First-principles data

| crystal | symmetry | system | method | remark | result |
|---|---|---|---|---|---|
| 3C-SiC | F-43m | Zn on C's site, charge +1, 3 unpaired electrons, no free-carrier scattering, 1e20 defects/cm³ | PBEsol (partly with r2SCAN force constants) + T-matrix and Boltzmann transport | the same calculation in r2SCAN missed its lab check on dopants that give free carriers; the defect's scattering is probably a little low; leaves out scattering by the defect's spin or reorientation; from a small supercell, whose images affect the defect strongly | mean phonon-defect scattering rate from the force-constant change alone (2 THz) 0.25 ns⁻¹; mean phonon-defect scattering rate from the force-constant change alone (3 THz) 1.5 ns⁻¹; mean phonon-defect scattering rate from the force-constant change alone (4 THz) 7.5 ns⁻¹; mean phonon-defect scattering rate from the force-constant change alone (6 THz) 250 ns⁻¹; mean phonon-defect scattering rate from the force-constant change alone (8 THz) 140 ns⁻¹; mean phonon-defect scattering rate from the force-constant change alone (12 THz) 110 ns⁻¹ |
| zinc-blende GaP | F-43m | C on Ga's site, charge -1, C relaxed off the site, no free-carrier scattering, 1e20 defects/cm³ | HSE06 (partly with r2SCAN force constants) + T-matrix and Boltzmann transport | the same calculation in r2SCAN missed its lab check on dopants that give free carriers; the defect's scattering is probably a little low; from a small supercell, whose images affect the defect strongly | mean phonon-defect scattering rate from the force-constant change alone (0.5 THz) 0.014 ns⁻¹; mean phonon-defect scattering rate from the force-constant change alone (1 THz) 0.29 ns⁻¹; mean phonon-defect scattering rate from the force-constant change alone (1.5 THz) 2.4 ns⁻¹; mean phonon-defect scattering rate from the force-constant change alone (2 THz) 18 ns⁻¹; mean phonon-defect scattering rate from the force-constant change alone (3 THz) 55 ns⁻¹ |
| wurtzite AlN | - | substitutional Ta impurity at the Al site, neutral defect with 2 unpaired electrons, concentration 1 × 10²⁰ cm⁻³ | PBEsol (partly with r2SCAN force constants) + T-matrix and Boltzmann transport | the same calculation in r2SCAN missed its lab check; leaves out scattering by the defect's spin or reorientation | mean phonon-defect scattering rate from the force-constant change alone (2 THz) 0.52 ns⁻¹; mean phonon-defect scattering rate from the force-constant change alone (3 THz) 3.0 ns⁻¹; mean phonon-defect scattering rate from the force-constant change alone (4 THz) 12 ns⁻¹; mean phonon-defect scattering rate from the force-constant change alone (6 THz) 110 ns⁻¹; mean phonon-defect scattering rate from the force-constant change alone (8 THz) 80 ns⁻¹; mean phonon-defect scattering rate from the force-constant change alone (12 THz) 58 ns⁻¹ |
| rock salt MgO | - | substitutional Sb impurity at the Mg site, [defect] = 1×10²⁰ cm⁻³, q = +1, ignoring scattering from mobile carriers | PBEsol (partly with r2SCAN force constants) + T-matrix and Boltzmann transport | the same calculation in r2SCAN missed its lab check on dopants that give free carriers; the defect's scattering is probably a little low | mean phonon-defect scattering rate from the force-constant change alone (2 THz) 0.20 ns⁻¹; mean phonon-defect scattering rate from the force-constant change alone (3 THz) 1.3 ns⁻¹; mean phonon-defect scattering rate from the force-constant change alone (4 THz) 5.7 ns⁻¹; mean phonon-defect scattering rate from the force-constant change alone (6 THz) 83 ns⁻¹; mean phonon-defect scattering rate from the force-constant change alone (8 THz) 140 ns⁻¹; mean phonon-defect scattering rate from the force-constant change alone (12 THz) 200 ns⁻¹ |
| α-Ge | - | Ca at a substitutional site, 1×10²⁰ cm⁻³ defects in the -2 charge state, Ca displaced on relaxation into an interstitial–vacancy-like pair, without phonon–carrier scattering | HSE06 (partly with r2SCAN force constants) + T-matrix and Boltzmann transport | the same calculation in r2SCAN missed its lab check on dopants that give free carriers; from a small supercell, whose images affect the defect strongly | mean phonon-defect scattering rate from the force-constant change alone (0.5 THz) 0.23 ns⁻¹; mean phonon-defect scattering rate from the force-constant change alone (1 THz) 5.4 ns⁻¹; mean phonon-defect scattering rate from the force-constant change alone (1.5 THz) 110 ns⁻¹; mean phonon-defect scattering rate from the force-constant change alone (2 THz) 140 ns⁻¹; mean phonon-defect scattering rate from the force-constant change alone (3 THz) 110 ns⁻¹; mean phonon-defect scattering rate from the force-constant change alone (4 THz) 71 ns⁻¹ |
| diamond (C) | - | Mn at a substitutional site, 1 × 10^20 defects per cm^3, each with charge +1 and 2 unpaired electrons, no phonon scattering by free carriers | HSE06 (partly with r2SCAN force constants) + T-matrix and Boltzmann transport | the same calculation in r2SCAN missed its lab check on dopants that give free carriers; leaves out scattering by the defect's spin or reorientation; from a small supercell, whose images affect the defect strongly | mean phonon-defect scattering rate from the force-constant change alone (4 THz) 0.48 ns⁻¹; mean phonon-defect scattering rate from the force-constant change alone (6 THz) 2.9 ns⁻¹; mean phonon-defect scattering rate from the force-constant change alone (8 THz) 14 ns⁻¹; mean phonon-defect scattering rate from the force-constant change alone (12 THz) 340 ns⁻¹; mean phonon-defect scattering rate from the force-constant change alone (16 THz) 140 ns⁻¹; mean phonon-defect scattering rate from the force-constant change alone (24 THz) 110 ns⁻¹ |
| zinc blende GeSi | F-43m, no. 216 | substitutional Zn impurity at the Si site, ordered model, q = -2, n_def = 1×10²⁰ cm⁻³, without phonon-carrier scattering | HSE06 (partly with r2SCAN force constants) + T-matrix and Boltzmann transport | the same calculation in r2SCAN missed its lab check on dopants that give free carriers; the real, disordered material conducts heat much less well | mean phonon-defect scattering rate from the force-constant change alone (0.5 THz) 0.0092 ns⁻¹; mean phonon-defect scattering rate from the force-constant change alone (1 THz) 0.15 ns⁻¹; mean phonon-defect scattering rate from the force-constant change alone (1.5 THz) 0.94 ns⁻¹; mean phonon-defect scattering rate from the force-constant change alone (2 THz) 5.1 ns⁻¹; mean phonon-defect scattering rate from the force-constant change alone (3 THz) 90 ns⁻¹; mean phonon-defect scattering rate from the force-constant change alone (4 THz) 47 ns⁻¹ |
| Ga1 In1 O4 Zn1 | R3m, no. 160 | substitutional Er impurity at the In site, ordered cell, neutral defect density 1e20 cm⁻³ | PBEsol (partly with r2SCAN force constants) + T-matrix and Boltzmann transport | the same calculation in r2SCAN missed its lab check; the real, disordered material conducts heat much less well | mean phonon-defect scattering rate from the force-constant change alone (0.5 THz) 0.0016 ns⁻¹; mean phonon-defect scattering rate from the force-constant change alone (1 THz) 0.023 ns⁻¹; mean phonon-defect scattering rate from the force-constant change alone (1.5 THz) 0.11 ns⁻¹; mean phonon-defect scattering rate from the force-constant change alone (2 THz) 1.1 ns⁻¹; mean phonon-defect scattering rate from the force-constant change alone (3 THz) 8.2 ns⁻¹; mean phonon-defect scattering rate from the force-constant change alone (4 THz) 14 ns⁻¹ |
| baddeleyite-type HfO2 | - | substitutional Ca impurity at the Hf site, [defect] = 1×10²⁰ cm⁻³, q = -2, ignoring scattering from mobile carriers | r2SCAN + T-matrix and Boltzmann transport | this method missed its lab check on dopants that give free carriers; the defect's scattering is probably a little low; the host's anharmonic force constants fit less well than usual | mean phonon-defect scattering rate from the force-constant change alone (1.5 THz) 1.9 ns⁻¹; mean phonon-defect scattering rate from the force-constant change alone (2 THz) 6.6 ns⁻¹; mean phonon-defect scattering rate from the force-constant change alone (3 THz) 30 ns⁻¹; mean phonon-defect scattering rate from the force-constant change alone (4 THz) 46 ns⁻¹; mean phonon-defect scattering rate from the force-constant change alone (6 THz) 74 ns⁻¹; mean phonon-defect scattering rate from the force-constant change alone (8 THz) 79 ns⁻¹ |
| BN | F-43m | Cl on N's site, charge +1, 1 unpaired electron, no free-carrier scattering, 1e20 defects/cm³ | HSE06 (partly with r2SCAN force constants) + T-matrix and Boltzmann transport | the same calculation in r2SCAN missed its lab check on dopants that give free carriers; the defect's scattering is probably a little low; leaves out scattering by the defect's spin or reorientation | mean phonon-defect scattering rate from the force-constant change alone (3 THz) 0.069 ns⁻¹; mean phonon-defect scattering rate from the force-constant change alone (4 THz) 0.23 ns⁻¹; mean phonon-defect scattering rate from the force-constant change alone (6 THz) 1.3 ns⁻¹; mean phonon-defect scattering rate from the force-constant change alone (8 THz) 4.9 ns⁻¹; mean phonon-defect scattering rate from the force-constant change alone (12 THz) 39 ns⁻¹; mean phonon-defect scattering rate from the force-constant change alone (16 THz) 130 ns⁻¹ |
| corundum (Al2O3) | - | substitutional Sn impurity at the Al site, [defect] = 1×10²⁰ cm⁻³, q = +1, ignoring scattering from mobile carriers | PBEsol (partly with r2SCAN force constants) + T-matrix and Boltzmann transport | the same calculation in r2SCAN missed its lab check on dopants that give free carriers; the defect's scattering is probably a little low | mean phonon-defect scattering rate from the force-constant change alone (2 THz) 0.12 ns⁻¹; mean phonon-defect scattering rate from the force-constant change alone (3 THz) 0.66 ns⁻¹; mean phonon-defect scattering rate from the force-constant change alone (4 THz) 2.4 ns⁻¹; mean phonon-defect scattering rate from the force-constant change alone (6 THz) 19 ns⁻¹; mean phonon-defect scattering rate from the force-constant change alone (8 THz) 57 ns⁻¹; mean phonon-defect scattering rate from the force-constant change alone (12 THz) 93 ns⁻¹ |
| zinc blende GaAs | - | substitutional C impurity at the Ga site, [defect] = 1×10²⁰ cm⁻³, q = -1, ignoring scattering from mobile carriers | HSE06 (partly with r2SCAN force constants) + T-matrix and Boltzmann transport | the same calculation in r2SCAN missed its lab check on dopants that give free carriers; the defect's scattering is probably a little low; from a small supercell, whose images affect the defect strongly; the force constants are rough | mean phonon-defect scattering rate from the force-constant change alone (0.5 THz) 0.12 ns⁻¹; mean phonon-defect scattering rate from the force-constant change alone (1 THz) 2.6 ns⁻¹; mean phonon-defect scattering rate from the force-constant change alone (1.5 THz) 23 ns⁻¹; mean phonon-defect scattering rate from the force-constant change alone (2 THz) 64 ns⁻¹; mean phonon-defect scattering rate from the force-constant change alone (3 THz) 23 ns⁻¹; mean phonon-defect scattering rate from the force-constant change alone (4 THz) 65 ns⁻¹ |
| β-Ga2O3 | - | substitutional La impurity at the Ga site, Ga(oct) site, charge state 0, [defect] = 1 × 10²⁰ cm⁻³ | HSE06 (partly with r2SCAN force constants) + T-matrix and Boltzmann transport | the same calculation in r2SCAN missed its lab check | mean phonon-defect scattering rate from the force-constant change alone (1.5 THz) 16 ns⁻¹; mean phonon-defect scattering rate from the force-constant change alone (2 THz) 73 ns⁻¹; mean phonon-defect scattering rate from the force-constant change alone (3 THz) 59 ns⁻¹; mean phonon-defect scattering rate from the force-constant change alone (4 THz) 97 ns⁻¹; mean phonon-defect scattering rate from the force-constant change alone (6 THz) 79 ns⁻¹ |
| cubic BAs | F-43m, no. 216 | substitutional Ti impurity at the B site, charge 0, spin moment 1 μ_B, Ti off-site after relaxation, vacancy–interstitial-like geometry, n_def = 1×10^20 cm^-3 | r2SCAN + T-matrix and Boltzmann transport | this method missed its lab check; leaves out scattering by the defect's spin or reorientation; rough, as its electronic state depends on the k-points | mean phonon-defect scattering rate from the force-constant change alone (1.5 THz) 2.8 ns⁻¹; mean phonon-defect scattering rate from the force-constant change alone (2 THz) 18 ns⁻¹; mean phonon-defect scattering rate from the force-constant change alone (3 THz) 210 ns⁻¹; mean phonon-defect scattering rate from the force-constant change alone (4 THz) 150 ns⁻¹; mean phonon-defect scattering rate from the force-constant change alone (6 THz) 150 ns⁻¹; mean phonon-defect scattering rate from the force-constant change alone (8 THz) 120 ns⁻¹ |
| cubic In2O3 | - | substitutional Ti impurity at the In site, In position of site symmetry C2, defect charge +1, defect density 1E20/cm³, electron-phonon scattering not included | r2SCAN + T-matrix and Boltzmann transport | this method missed its lab check on dopants that give free carriers; the defect's scattering is probably a little low | mean phonon-defect scattering rate from the force-constant change alone (0.5 THz) 0.0081 ns⁻¹; mean phonon-defect scattering rate from the force-constant change alone (1 THz) 0.15 ns⁻¹; mean phonon-defect scattering rate from the force-constant change alone (1.5 THz) 0.82 ns⁻¹; mean phonon-defect scattering rate from the force-constant change alone (2 THz) 3.1 ns⁻¹; mean phonon-defect scattering rate from the force-constant change alone (3 THz) 19 ns⁻¹; mean phonon-defect scattering rate from the force-constant change alone (4 THz) 29 ns⁻¹ |
| zinc blende InAs | - | substitutional Ge impurity at the In site, [defect] = 1×10²⁰ cm⁻³, q = +1, ignoring scattering from mobile carriers | HSE06 (partly with r2SCAN force constants) + T-matrix and Boltzmann transport | the same calculation in r2SCAN missed its lab check on dopants that give free carriers; the defect's scattering is probably a little low | mean phonon-defect scattering rate from the force-constant change alone (0.5 THz) 0.015 ns⁻¹; mean phonon-defect scattering rate from the force-constant change alone (1 THz) 0.45 ns⁻¹; mean phonon-defect scattering rate from the force-constant change alone (1.5 THz) 10 ns⁻¹; mean phonon-defect scattering rate from the force-constant change alone (2 THz) 38 ns⁻¹ |